Simulation summary

According to DFT (r2SCAN), Pb2HfZrO6 (lead hafnium zirconium oxide) (space group #8) has a ΔEf of -2.7 eV per atom.
According to DFT (r2SCAN), intermetallic TiZn3Ga3 (space group #65) has a crystallographic density Dx of 7.11 g cm⁻³, a signed distance to the hull of all other phases (positive above) of 83 meV per atom, an E_coh of 2.67 eV per atom and a density of states at the Fermi level of 0.43 per eV per atom.
According to DFT (r2SCAN), a N interstitial defect in intermetallic Co8Ga (space group #139) has a binding energy for single-N insertion of -1.04 eV, a relaxation volume Ω_rel of an interstitial nitrogen atom of 6.7 Å3 and a difference in total cell magnetic moment (with minus without one interstitial N atom) of -0.73 μ_B.
At the HSE06+D3 level, SmGaTe2 (samarium gallium telluride) (space group #11) (remark: 4f levels left out) shows a calculated Eg of 1.1 eV.
At the the study of a defect (r2SCAN+rVV10, against HSE06's band edges) level, an O interstitial defect in InSiTe3 (space group #162) shows a ΔHf of the defect at EF = E_VBM + Eg/2 in its most favorable growth limit of 2.59 eV and an interstitial E_f at EF = Eg/2 (elemental chemical potential) of -1.78 eV.
At the DFT (r2SCAN) level, Hg2ZnO3 (space group Cmc21) shows a crystallographic density Dx of 9.26 g cm⁻³, a signed distance to the hull of all other phases (positive above) of 115 meV per atom, an E_coh of 2.52 eV per atom and a density of states at the Fermi level of 0.02 per eV per atom.
At the DFT (r2SCAN) level, intermetallic Ca8La(411) surface (space group #139) shows a specific surface energy of 0.5 J/m2.
According to r2SCAN+rVV10, Bi8CrSb3S16Br4 (space group C2/m) has a maximum atomic magnetic moment μ_max of 2.77 μ_B, a volume magnetization μ0M of 0.00 T and a magnetic energy difference ΔE = E_other − EFM (lowest-energy other order) of -3 meV per magnetic atom.